DFT results

LDA gives perovskite BaZrO3 ((001) film at -1% biaxial strain, space group I4/mcm, pseudocubic axes a ≤ b) (remark: the same calculation in PBEsol on the r2SCAN+rVV10 structure missed its lab check) an optical dielectric constant along the a axis of 4.92, an ε∞ (E ∥ b) of 4.92 and an ε^∞_cc of 4.98.
LDA predicts that a (111) superlattice composed of the perovskites SrTiO3 and CaTiO3 (repeated bilayers of 1 and 3 cation planes, free of stress, P21 symmetry, pseudocubic axes a, b, c from shortest to longest) (remark: the same calculation in PBEsol on the r2SCAN+rVV10 structure missed its lab check) has an optical dielectric constant along the a axis of 6.32, an ε∞ (E ∥ b) of 6.30 and an ε^∞_cc of 6.30.
PBEsol predicts that rs-MgO (16-f.u. supercell, 4 Mg replaced with Be) (one quasi-random cell, (111) film clamped to the lattice of VN, space group P1, pseudocubic axes a ≤ b ≤ c) (remark: the same calculation in PBEsol on the r2SCAN+rVV10 structure missed its lab check; for one orientation of the dopants) has an optical dielectric constant along the a axis of 3.19, an ε∞ (E ∥ b) of 3.18 and an ε^∞_cc of 3.19.
PBEsol on r2SCAN+rVV10 geometries gives the layered Ruddlesden-Popper perovskite Sr4Ti3O10 ((001) film clamped to the lattice of SrVO3, space group Cmce, the ideal Ruddlesden-Popper cell's axes a ≤ b) (remark: this method missed its lab check) an optical dielectric constant along the a axis of 5.80, an ε∞ (E ∥ b) of 5.80 and an ε^∞_cc of 5.45.
PBEsol predicts that rs-MgO (16-f.u. supercell, 1 Mg replaced with Be) ((111) film clamped to the lattice of NbN, space group Cm, pseudocubic axes a ≤ b ≤ c) (remark: the same calculation in PBEsol on the r2SCAN+rVV10 structure missed its lab check) has an optical dielectric constant along the a axis of 3.28, an ε∞ (E ∥ b) of 3.29 and an ε^∞_cc of 3.29.
PBEsol predicts that anatase TiO2 with 2 Al for Ti and 2 F for O in 8 formula units (lowest arrangement found, stress-free, space group P2221, the ideal anatase cell's axes a ≤ b) (remark: the same calculation in PBEsol on the r2SCAN+rVV10 structure missed its lab check) has an optical dielectric constant along the a axis of 5.70, an ε∞ (E ∥ b) of 5.70 and an ε^∞_cc of 4.74.
LDA predicts that anatase TiO2 co-doped with 1 Mg on Ti and 2 F on O sites per 8 formula units (lowest-energy configuration found, zero stress, space group Cm, ideal anatase axes with a ≤ b) (remark: the same calculation in PBEsol on the r2SCAN+rVV10 structure missed its lab check) has an optical dielectric constant along the a axis of 6.08, an ε∞ (E ∥ b) of 5.48 and an ε^∞_cc of 5.39.
LDA predicts that rutile TiO2 with 1 Mg for Ti and 2 Ta for Ti in 16 formula units (lowest arrangement found, stress-free, space group Cm, the ideal rutile cell's axes a ≤ b) (remark: the same calculation in PBEsol on the r2SCAN+rVV10 structure missed its lab check; the rutile cell can't hold a distortion that may lower it) has an optical dielectric constant along the a axis of 6.81, an ε∞ (E ∥ b) of 6.81 and an ε^∞_cc of 8.06.
PBEsol predicts that the perovskite compound SrTiO3 ((110) film clamped to the lattice of LaNiO3, space group Imm2, pseudocubic axes a ≤ b) (remark: the same calculation in PBEsol on the r2SCAN+rVV10 structure missed its lab check) has an optical dielectric constant along the a axis of 6.26, an ε∞ (E ∥ b) of 6.26 and an ε^∞_cc of 6.29.
PBEsol predicts that perovskite (SrHfO3)_8 containing 1 Sr-site La and 1 O-site N (lowest-energy ordering sampled, stress-free Pm structure, pseudocubic axes labeled so that a ≤ b ≤ c) (remark: the same calculation in PBEsol on the r2SCAN+rVV10 structure missed its lab check) has an optical dielectric constant along the a axis of 4.64, an ε∞ (E ∥ b) of 4.63 and an ε^∞_cc of 4.71.
LDA predicts that a (001) superlattice of rutile TiO2 and HfO2 (1 and 3 cation planes in turn, stress-free, space group Cmmm, the ideal rutile cell's axes a ≤ b) (remark: the same calculation in PBEsol on the r2SCAN+rVV10 structure missed its lab check) has an optical dielectric constant along the a axis of 5.23, an ε∞ (E ∥ b) of 5.23 and an ε^∞_cc of 5.90.
PBEsol gives TiO2 with a rutile-type crystal structure ((110) film clamped to the lattice of MoO2, space group Imma, the ideal rutile cell's axes a ≤ b) (remark: the same calculation in PBEsol on the r2SCAN+rVV10 structure missed its lab check) an optical dielectric constant along the a axis of 6.37, an ε∞ (E ∥ b) of 6.37 and an ε^∞_cc of 8.18.
LDA predicts that Ga-doped CaTiO3 perovskite with 1 Ga on Ti sites and 1 interstitial hydrogen per 8 f.u. (zero-stress geometry in P1, lowest-energy atomic arrangement found, axes chosen so that apc ≤ bpc ≤ cpc) (remark: the same calculation in PBEsol on the r2SCAN+rVV10 structure missed its lab check) has an optical dielectric constant along the a axis of 5.85, an ε∞ (E ∥ b) of 5.90 and an ε^∞_cc of 5.81.
PBEsol gives perovskite SrTiO3 with 1 Zr for Ti in 4 formula units ((001) film at 0% biaxial strain, space group P1, pseudocubic axes a ≤ b) (remark: the same calculation in PBEsol on the r2SCAN+rVV10 structure missed its lab check; for one orientation of the dopants) an optical dielectric constant along the a axis of 5.54, an ε∞ (E ∥ b) of 5.55 and an ε^∞_cc of 5.46.
PBEsol on r2SCAN+rVV10 geometries gives Zr-alloyed SrTiO3 perovskite with 3 Zr on the Ti sublattice per 8 formula units (single SQS, zero stress, space group P1, pseudocubic axes with a ≤ b ≤ c) (remark: this method missed its lab check) an optical dielectric constant along the a axis of 5.37, an ε∞ (E ∥ b) of 5.38 and an ε^∞_cc of 5.43.
PBEsol on r2SCAN+rVV10 geometries gives (Al, Sb) co-doped rutile TiO2 with 1 Al and 1 Sb on Ti sites in 16 formula units (lowest arrangement found, stress-free, space group Fmm2, the ideal rutile cell's axes a ≤ b) (remark: this method missed its lab check) an optical dielectric constant along the a axis of 6.78, an ε∞ (E ∥ b) of 6.78 and an ε^∞_cc of 8.12.
PBEsol on r2SCAN+rVV10 geometries predicts that rutile TiO2 with 4 Ta for Ti and 1 Ti vacancy in 16 formula units (lowest arrangement found, stress-free, space group F222, the ideal rutile cell's axes a ≤ b) (remark: this method missed its lab check; the rutile cell can't hold a distortion that may lower it) has an optical dielectric constant along the a axis of 6.66, an ε∞ (E ∥ b) of 6.66 and an ε^∞_cc of 7.57.
r2SCAN+rVV10 gives rutile TiO2 with 2 In for Ti and 1 W for Ti in 8 formula units (lowest arrangement found, stress-free, space group Imm2, the ideal rutile cell's axes a ≤ b) (remark: not checked against measurements; from finite fields, so perhaps 2-3% low) an optical dielectric constant along the a axis of 5.13, an ε∞ (E ∥ b) of 5.13 and an ε^∞_cc of 5.84.
PBEsol on r2SCAN+rVV10 geometries predicts that a superlattice of alternating rutile TiO2 and SnO2 layers in the (100) orientation (Pc phase at zero stress, repeating sequence of 2 and 2 cation layers, referred to the undistorted rutile axes) (remark: this method missed its lab check) has an optical dielectric constant along the a axis of 5.35, an ε∞ (E ∥ b) of 5.57 and an ε^∞_cc of 6.17.
PBEsol gives Hf-alloyed SrTiO3 perovskite with 1 Hf on the Ti sublattice per 4 formula units (coherently strained (110) film, biaxial ε∥ = -2%, P1 symmetry, referred to pseudocubic axes with b ≥ a) (remark: the same calculation in PBEsol on the r2SCAN+rVV10 structure missed its lab check; for one orientation of the dopants) an optical dielectric constant along the a axis of 5.56, an ε∞ (E ∥ b) of 5.58 and an ε^∞_cc of 5.68.
LDA predicts that F-doped rutile TiO2 with 4 F replacing O and 1 Ti vacancy per 16 formula units (most stable ordering identified (P1), optimized at zero stress, undistorted rutile axes labeled so that a ≤ b) (remark: the same calculation in PBEsol on the r2SCAN+rVV10 structure missed its lab check) has an optical dielectric constant along the a axis of 6.50, an ε∞ (E ∥ b) of 6.56 and an ε^∞_cc of 7.65.
LDA predicts that anatase TiO2 with 1 Ba for Ti and 2 Ta for Ti in 16 formula units (lowest arrangement found, stress-free, space group P1, the ideal anatase cell's axes a ≤ b) (remark: the same calculation in PBEsol on the r2SCAN+rVV10 structure missed its lab check) has an optical dielectric constant along the a axis of 6.16, an ε∞ (E ∥ b) of 6.21 and an ε^∞_cc of 5.56.
LDA predicts that a (101) superlattice of rutile TiO2 and HfO2 (2 and 1 cation planes in turn, stress-free, space group P21/c, the ideal rutile cell's axes) (remark: the same calculation in PBEsol on the r2SCAN+rVV10 structure missed its lab check; the rutile cell can't hold a distortion that may lower it) has an optical dielectric constant along the a axis of 6.30, an ε∞ (E ∥ b) of 6.39 and an ε^∞_cc of 7.27.
PBEsol on r2SCAN+rVV10 geometries gives a (001) superlattice composed of the perovskites SrTiO3 and BaTiO3 (1 and 1 cation planes in turn, stress-free, space group Cm, pseudocubic axes a ≤ b) (remark: this method missed its lab check) an optical dielectric constant along the a axis of 6.11, an ε∞ (E ∥ b) of 6.11 and an ε^∞_cc of 6.14.
PBEsol on r2SCAN+rVV10 geometries gives the layered Ruddlesden-Popper perovskite Sr5Ti4O13 ((001) film at -0.5% biaxial strain, space group Ccce, the ideal Ruddlesden-Popper cell's axes a ≤ b) (remark: this method missed its lab check) an optical dielectric constant along the a axis of 5.89, an ε∞ (E ∥ b) of 5.89 and an ε^∞_cc of 5.65.
PBEsol on r2SCAN+rVV10 geometries gives perovskite SrHfO3 with 2 Sc substituting for Hf and 1 O vacancy per 8 formula units (lowest-energy ordering sampled, stress-free Pm structure, pseudocubic axes labeled so that a ≤ b ≤ c) (remark: this method missed its lab check) an optical dielectric constant along the a axis of 4.36, an ε∞ (E ∥ b) of 4.39 and an ε^∞_cc of 4.41.
LDA gives Pb-doped, O-deficient anatase TiO2 (1 Pb_Ti + 1 V_O in 8 f.u.) (lowest-energy configuration found, zero stress, space group Cm, ideal anatase axes with a ≤ b) (remark: the same calculation in PBEsol on the r2SCAN+rVV10 structure missed its lab check; the anatase cell is partly reconstructed) an optical dielectric constant along the a axis of 6.40, an ε∞ (E ∥ b) of 5.80 and an ε^∞_cc of 5.93.
PBEsol gives anatase TiO2 with 2 Ga for Ti and 1 Mo for Ti in 16 formula units (lowest arrangement found, stress-free, space group P-4m2, the ideal anatase cell's axes a ≤ b) (remark: the same calculation in PBEsol on the r2SCAN+rVV10 structure missed its lab check) an optical dielectric constant along the a axis of 6.52, an ε∞ (E ∥ b) of 6.52 and an ε^∞_cc of 6.06.
PBEsol gives rutile TiO2 with 2 Al for Ti and 1 O vacancy in 16 formula units (lowest arrangement found, (101) film at +2% biaxial strain, space group P1, the ideal rutile cell's axes) (remark: the same calculation in PBEsol on the r2SCAN+rVV10 structure missed its lab check; the rutile cell can't hold a distortion that may lower it; for one orientation of the dopants) an optical dielectric constant along the a axis of 5.93, an ε∞ (E ∥ b) of 5.97 and an ε^∞_cc of 7.36.
LDA predicts that the layered Ruddlesden-Popper perovskite Sr3Ti2O7 ((001) film clamped to the lattice of SrMoO3, space group Cmc21, the ideal Ruddlesden-Popper cell's axes a ≤ b) (remark: the same calculation in PBEsol on the r2SCAN+rVV10 structure missed its lab check; functionals give different space groups) has an optical dielectric constant along the a axis of 5.42, an ε∞ (E ∥ b) of 5.42 and an ε^∞_cc of 5.29.
PBEsol predicts that anatase TiO2 with 2 Ga for Ti and 1 O vacancy in 16 formula units (lowest arrangement found, stress-free, space group P2/m, the ideal anatase cell's axes a ≤ b) (remark: the same calculation in PBEsol on the r2SCAN+rVV10 structure missed its lab check) has an optical dielectric constant along the a axis of 6.30, an ε∞ (E ∥ b) of 5.92 and an ε^∞_cc of 5.81.
PBEsol on r2SCAN+rVV10 geometries predicts that Hf-doped Sr2TiO4 (Ruddlesden-Popper phase, 2 Ti replaced per 4 formula units) (lowest arrangement found, stress-free, space group P21/c, the ideal Ruddlesden-Popper cell's axes a ≤ b) (remark: this method missed its lab check) has an optical dielectric constant along the a axis of 4.55, an ε∞ (E ∥ b) of 4.55 and an ε^∞_cc of 4.50.